When vacancy-mediated Ni diffusion in RuTi [Pm3̄m] (substituting for Ru, as a complex with a vacant Ru site) is calculated with r2SCAN meta-GGA, the QTAIM charge of Ni in the ground-state configuration is -1.21 e, the m_Ni, lowest-energy state is 0.62 μ_B, the ΔV_rel (ground state) is -5.4 Å³, the nearest nickel-titanium separation in the lowest-energy state is 2.63 angstrom and the nearest nickel-ruthenium separation in the lowest-energy state is 3.01 angstrom.

When a suspended (101)-oriented film, 1.12 nm in thickness, of Mo₂N [I4₁/amd] (18 atomic planes, both surfaces ending in Mo 0.94 Å above the adjacent Mo/N plane as cut, [11̄1̄] transport direction, at 300 K) is calculated with PBEsol on rescaled r²SCAN geometries (remark: not checked against measurements), the width-normalized ballistic conductance is 6.04 G₀/nm, the G_ballistic/A is 0.419 ×10¹⁵ S/m², the bulk-normalized ballistic conductance per area is 0.454 and the conductivity ratio σ/σ_bulk assuming equal, constant relaxation times is 0.213.

We ran r²SCAN+rVV10//rev-vdW-DF2 on the step CHNH₂* → NH₂* + CH* on the (001) surface of η2-CuAl (b < c < a) with Al/Cu termination (remark: not checked against measurements) and found that its surface reaction energy ΔE, each adsorbate in its own cell is -0.93 eV.

When an O atom (bonded to 1 In and 3 Zn; 2.95 Å from the defect) at an O vacancy (charge 0; the missing O was bonded to 1 In and 2 Zn; nearest metals Zn at 1.6 Å, Zn at 1.6 Å, In at 1.9 Å, Zn at 3.3 Å and Zn at 3.4 Å) in amorphous indium-zinc oxide (1:2 In:Zn) is calculated with HSE06 on r²SCAN geometries (remark: such values missed their lab check; a learned potential made the glass), the ¹⁷O quadrupole coupling C_Q (eQV_zz/h) is -1.89 MHz.

When cleavage on the (111) plane of AlAs [F-43m] (with a stepped cut in a cell of 8.03 × 8.03 Å at 60°) is calculated with r2SCAN meta-GGA (remark: not checked against measurements; may depend on the slab's thickness), the relaxed W_sep (two-surface total, lowest-energy r2SCAN geometry found) is 2.04 J/m².

When a substitutional Hf impurity at the Al site next to the N vacancy in wurtzite AlN [P6₃mc] (charge -1, spin 1/2, about C1 symmetry, nucleus: Al with 3 N at 1.93 to 1.96 Å, 2.84 Å from the atom with the most spin) is calculated with HSE06 hybrid DFT, the e²qQ/h of ²⁷Al is -5.86 MHz, the quadrupolar asymmetry parameter η_Q is 0.40, the spin-up minus spin-down electron count in the atom's Voronoi cell is 0.144 electrons, the s-orbital spin population in the atom's PAW sphere is 0.021 electrons, the p-projected spin magnetization within the atom's PAW sphere is 0.029 electrons and the d-orbital spin population in the atom's PAW sphere is 0.005 electrons.

We ran ωB97M-V//ωB97X-D3(BJ) on gaseous Co(SiCl3)(CO) (name: carbonyl(trichlorosilyl)cobalt) (remark: not checked against measurements; unsure, as CCSD(T) disagrees; spin-contaminated) and found that its EA_v is 1.57 eV.

We ran HSE06 on r²SCAN geometries on an O atom (bonded to 1 In and 2 Ga; 3.09 Å from the defect) at an O vacancy (charge 0; the missing O was bonded to 1 In, 1 Ga and 1 Zn; nearest metals Ga at 1.6 Å, Zn at 1.6 Å, In at 1.9 Å, Ga at 3.5 Å and Ga at 3.6 Å) in InGaZnO₄ quenched into the amorphous state at 3 K ps⁻¹ (remark: such values missed their lab check; a learned potential made the glass) and found that its ¹⁷O quadrupole coupling C_Q (eQV_zz/h) is 6.02 MHz.

When the gas-phase oxidative addition Mo(EtCp)2 + H2 → MoH2(EtCp)2 is calculated with transition-state theory with Eckart tunneling on r²SCAN-D4//ωB97X-D3(BJ) (remark: the same calculation in ωB97M-V missed its lab check on rates; needs a change of spin, so may be far slower; may be far slower at low pressure; a path in another spin may be far faster), the log₁₀ k_∞ at 100 °C (triplet PES, k_∞ in cm³ molec⁻¹ s⁻¹) is -19.2, the log₁₀ k_∞ at 200 °C (triplet PES, k_∞ in cm³ molec⁻¹ s⁻¹) is -17.5, the log₁₀ k_∞ at 300 °C (triplet PES, k_∞ in cm³ molec⁻¹ s⁻¹) is -16.4 and the log₁₀ k_∞ at 400 °C (triplet PES, k_∞ in cm³ molec⁻¹ s⁻¹) is -15.6.

When an O atom (bonded to 2 Hf at 1.89 to 2.06 Å with an angle of 132°; 3.4 Å from the defect's centre; 3.2 Å into the amorphous HfO2 from the SiO2/HfO2 interface nearest the channel's lower face) at interstitial H (charge -1; 3.7 Å into the amorphous HfO2 from the SiO2/HfO2 interface nearest the channel's lower face) in a stack of HfO₂/SiO₂/Si(110) is calculated with PBEsol ΔSCF on HSE06 geometries (remark: atoms' shifts narrowly missed their lab check; one small model of the interface; includes a wider rearrangement of the stack), the O 1s CLS vs. the same atom with the defect absent is -0.04 eV, the O 1s core-level shift in the initial-state approximation, with respect to the same atom in the absence of the defect is 0.04 eV and the final-state component of the O 1s CLS vs. the same atom in the defect-free cell is -0.08 eV.

When Mg on C's site in C [Fd-3m] (net spin 3 μB at charge +1 and 2 μB at charge 0) is calculated with HSE06 hybrid DFT (remark: such barriers missed their lab check, and real ones can be far lower), the E_b (Marcus), hole capture, q = 0 is 2.31 eV.

We ran r2SCAN meta-GGA on one impact of a neutral 25 eV Ne atom on p(2×2)-reconstructed clean Si(100) with buckled dimers (perpendicular impact, aimed 1.79 Å laterally from a surface Si atom at the very top and 0.84 Å from a deeper Si atom 1.4 Å beneath the top, 0 K slab) (remark: not checked against measurements; one trajectory, not a mean; too near zero to tell its sign) and found that its E(relaxed slab) + E(departed species at rest) − E(initial slab) − E(free projectile) is 0.20 eV.

When In on B's site in cubic BAs [F-43m] (neutral) is calculated with HSE06 (partly with r²SCAN force constants) + T-matrix (remark: not checked against measurements; from a small supercell, whose images affect the defect strongly), the lowest frequency of resonant phonon scattering, identified from phase shifts, sharp or broad is 2.9 THz.

When a C atom (bonded to O and Co) of intact adsorbed Co(CO)3(NO) on clean Mo(110) (coverage = 0.89/nm2) is calculated with r²SCAN ΔSCF on r²SCAN+rVV10 geometries (remark: not checked against measurements), the C 1s BE shift (adsorbate-free surface WF added, ref. C bound to O and Co in Co(CO)₃(NO) gas) is -3.36 eV, the initial-state part of the C 1s shift (relative to C bonded to O and Co in gaseous Co(CO)3(NO), after adding the adsorbate-free surface's work function) is -0.67 eV and the final-state (screening) part of the C 1s shift (relative to C bonded to O and Co in gaseous Co(CO)3(NO), after adding the adsorbate-free surface's work function) is -2.69 eV.

When PbTiO₃ perovskite (P1 phase, (111) thin film with -2% in-plane biaxial strain, axes a_pc ≤ b_pc ≤ c_pc) is calculated with PBEsol on r²SCAN+rVV10 geometries (remark: this method missed its lab check; functionals give different space groups; one mode may be slightly unstable), the electronic dielectric constant along a is 7.66, the b-axis optical permittivity is 7.63 and the electronic (ion-clamped) permittivity along c is 7.39.

We ran DD-r²SCAN + one-dimensional multiphonon theory with HSE06 coupling on a substitutional P impurity at the C site next to a substitutional Ti impurity at the Si site in 4H-SiC [P6₃mc] (on the quasi-cubic site of C and the quasi-cubic site of Si, net spin 0 μB at charge +1 and 1 μB at charge 0) (remark: from an extrapolated curve; depends on where the coupling is taken; such values missed their lab check badly, and real capture can be far faster) and found that its direct nonradiative multiphonon electron capture cross section at T = 300 K, initial charge state +1 is 1.2e-15 cm².